First-principles data

According to RPBE, H at the Σ17 (530)[001] STGB in bcc Mo (one solute per 0.87 nm² of boundary area) (remark: the same calculation in r2SCAN missed its lab check) has a lowest segregation energy, referenced to an interstitial site in bulk Mo (negative values favour segregation) of -0.78 eV.